Computed values

crystal & symmetry & system & theory & remark & substitution energy [eV] \\
\hline
AlFeBi2O6 & R-3 & Co_Fe, 1/4 substitution & DFT-r2SCAN & not the ground state & 1.40 \\
chalcopyrite copper aluminum diselenide & - & aluminum-site indium, 1 in 8 & DFT-HSE06 & - & 0.96 \\
InSbSn & R3m & indium-site thallium (site 1 of 2), 1 in 8 & PET-MAD-S 1.6 (machine-learned potential) & - & -0.16 \\
Cd3Hg3S5Se & P1 & In substituting for Hg (site 1 of 3), 1 in 9 & r²SCAN+D3(BJ)+SOC & doubtful: it includes the strain energy of another functional's geometry & -0.63 \\
sulvanite-type copper vanadium telluride & - & vanadium-site titanium, 1 in 4 & DFT-HSE06 & doubtful: it includes the strain energy of another functional's geometry & -0.68 \\
AsCdGeP & Cc & phosphorus-site silicon, 1 in 8 & DFT-r2SCAN & - & 1.50 \\
LaIr2GeP & Cmme & Si substituting for Ge, 1 in 6 & r²SCAN+rVV10+SOC & doubtful: it includes the strain energy of another functional's geometry & -0.51 \\
beta-cristobalite SiO2 & I-42d & Cr substituting for Si, 1 in 16 & DFT-r2SCAN & - & 3.79 \\
La$_2$O$_6$SnSr & P2$_1$/c & tin-site indium, 1 in 4 & r²SCAN+rVV10 & doubtful: it includes the strain energy of another functional's geometry & 1.48 \\
Al$_6$AuBa & P4/mmm & aluminum-site gallium (5-fold site), 1 in 24 & DFT-HSE06 & - & -0.42 \\
delafossite CoO$_2$Pd & - & cobalt-site scandium, 1 in 7 & DFT-PBEsol & - & -5.01 \\
delafossite silver indium oxide & R$\bar{3}$m & indium-site cadmium, 1 in 7 & r²SCAN+D4 & - & 2.60 \\
BaGa$_6$Zn$_2$ & P4/mmm & gallium-site aluminum (10-fold site), 1 in 24 & r²SCAN+SOC & doubtful: it includes the strain energy of another functional's geometry & -0.13 \\
Al$_3$Cu$_2$Pt$_3$ & P4mm & copper-site cobalt (next to 8 Al and 4 Pt), 1 in 8 & DFT-HSE06 & doubtful & 0.11 \\
Mg4La2AuAg & Amm2 & Sn substituting for Mg (next to 2 Ag, 1 Au, 5 La and 4 Mg), 1 in 16 & DFT-r2SCAN & - & -0.65 \\
CoGeIrMn & F$\bar{4}$3m & iridium-site iron, 1 in 8 & DFT-r2SCAN & - & 1.06 \\
BrINbSe$_2$ & P$\bar{1}$ & iodine-site sulfur, 1 in 6 & r²SCAN+D3(BJ) & - & 0.87 \\
Sc$_2$Te$_3$ (scandium(III) telluride) & P$\bar{1}$ & scandium-site yttrium (site 2 of 5), 1 in 16 & PET-OMAD-S (machine-learned potential) & - & -0.34 \\
Nb4O5 & P42/nmc & Cu substituting for Nb, 1 in 16 & PET-OMat-S (machine-learned potential) & - & 2.66 \\
In5Al3P3As5 & Pm & Te substituting for As (site 5 of 5), 1 in 10 & r²SCAN+SOC & doubtful: it includes the strain energy of another functional's geometry & 1.16 \\
Al$_3$Ga$_4$N$_5$P$_2$ & Cm & gallium-site silicon (site 3 of 4), 1 in 8 & DFT (LDA) & doubtful: it includes the strain energy of another functional's geometry & -0.14 \\
D022 titanium trialuminide & I4/mmm & aluminum-site ruthenium (site 2 of 2), 1 in 27 & DFT (LDA) & doubtful: it includes the strain energy of another functional's geometry & 0.45 \\
Hf$_2$Se$_8$SnZr & P2/m & selenium-site chlorine (site 2 of 4), 1 in 16 & optB88-vdW & doubtful: it includes the strain energy of another functional's geometry & -1.56 \\
Nb$_3$S$_4$ & P6$_3$/m & sulfur-site fluorine (6-fold site), 1 in 16 & r²SCAN+D3(BJ)+SOC & - & -0.53 \\
L12 Ir$_3$Nb & - & iridium-site rhodium, 1 in 24 & PET-MAD-S 1.6 (machine-learned potential) & - & 0.06 \\
BaSr2Ti3O9 & P-3m1 & Nb substituting for Ti (site 1 of 2), 1 in 6 & DFT-r2SCAN & - & 1.24 \\
As$_5$BGa$_2$In$_2$ & Cm & arsenic-site germanium (site 2 of 5), 1 in 15 & DFT-PBEsol & - & 0.81 \\
Cu$_2$S$_3$Si & Cmc2$_1$ & silicon-site indium, 1 in 6 & DFT-PBEsol & - & 0.75 \\
cubic double perovskite strontium aluminum tantalate & - & aluminum-site antimony, 1 in 4 & DFT-HSE06 & doubtful: it includes the strain energy of another functional's geometry & 8.06 \\
2H-molybdenum diselenide & - & molybdenum-site tin, 1 in 8 & DFT-r2SCAN & doubtful: it includes the strain energy of another functional's geometry & 4.54 \\
CaGeSr & P4/nmm & calcium-site indium, 1 in 8 & DFT-r2SCAN & - & 0.56 \\
δ-chromium & - & substitutional ruthenium (12-fold site), 1 in 32 & DFT-HSE06 & - & -0.16 \\